* Ge1 Ru2 Si1 (space group No. 4), (001) biaxial strain, ε = +1%: DFT (PBEsol) longest Ge–X distance (X = first-shell neighbor) 2.993 Å, (001) out-of-plane strain -1.096 %
* Ge2 O6 Ti1 (space group No. 5), (010) biaxial strain, ε = -1%: DFT (PBE) longest Ge–X distance (X = first-shell neighbor) 1.773 Å, (010) out-of-plane strain 0.374 %
* C1 Ge2 Si5 Sn2 (space group No. 44), 3 GPa: DFT (PBEsol) longest Ge–X distance (X = first-shell neighbor) 2.405 Å, ΔV/V_0 -3.303 %
* Ge1 N8 Si5 (space group No. 6), (100) biaxial strain, ε = -1.5%: DFT (LDA) longest Ge–X distance (X = first-shell neighbor) 1.820 Å, (100) out-of-plane strain 1.166 %
* Ge1 N4 Si1 Zn2 (space group No. 7), uniaxially strained by +1% along [001]: DFT (PBEsol) longest Ge–X distance (X = first-shell neighbor) 1.867 Å, average Poisson strain -0.240 %
* Ge1 Hf1 O8 Zr2 (space group No. 1), uniaxially strained by +1.5% along [100]: DFT (PBE) longest Ge–X distance (X = first-shell neighbor) 1.930 Å, average Poisson strain -0.357 %
* Ge1 Ni2 Si1 (space group No. 25): DFT (PBEsol) longest Ge–X distance (X = first-shell neighbor) 2.777 Å
* Bi1 Ge1 Sb1 Te4 (space group No. 12), (010) biaxial strain, ε = -0.5%: DFT (r2SCAN) longest Ge–X distance (X = first-shell neighbor) 2.993 Å, (010) out-of-plane strain 0.423 %
* Ge1 Pd4 Si3 (space group No. 6), (001) biaxial strain, ε = +2.4%: DFT (PBEsol) longest Ge–X distance (X = first-shell neighbor) 2.905 Å, (001) out-of-plane strain -2.351 %
* Ge1 Si7 Sn4 (space group No. 6), (001) biaxial strain, ε = -1%: DFT (PBEsol) longest Ge–X distance (X = first-shell neighbor) 2.634 Å, (001) out-of-plane strain 0.448 %
* Co2 Ge1 Si1 (space group No. 26), uniaxially strained by -0.8% along [100]: DFT (PBE) longest Ge–X distance (X = first-shell neighbor) 2.678 Å, average Poisson strain 0.257 %
* Ge2 Nb1 Si2 Ti1 (space group No. 22), uniaxially strained by -2% along [010]: DFT (PBEsol) longest Ge–X distance (X = first-shell neighbor) 2.833 Å, average Poisson strain 0.197 %
* Ge4 Pd1 Pt3 (space group No. 6), (010) biaxial strain, ε = +0.75%: DFT (PBE) longest Ge–X distance (X = first-shell neighbor) 2.709 Å, (010) out-of-plane strain -0.905 %
* Sn2GeSi3N8 (space group Pm), -2% biaxial strain in the (001) plane: DFT (PBEsol) longest Ge–X distance (X = first-shell neighbor) 1.842 Å, (001) out-of-plane strain 1.528 %
* C3 Ge4 Si7 (space group No. 44), 5 GPa: DFT (PBEsol) longest Ge–X distance (X = first-shell neighbor) 2.308 Å, ΔV/V_0 -3.838 %
* Ge6 Pb1 Si4 Sn1 (space group No. 6), (010) biaxial strain, ε = -1.5%: DFT (r2SCAN) longest Ge–X distance (X = first-shell neighbor) 2.682 Å, (010) out-of-plane strain 0.747 %